Simulation summary

Crystal, Symmetry, System, Theory, Conduction band minimum below the vacuum level [eV]
TiHfSe4(110) surface, I41/amd, 12.5 Å film, PBEsol, 5.15
rutile ZnF2, P42/mnm, "(001) surface, 4.8 Å film", PBE, 4.08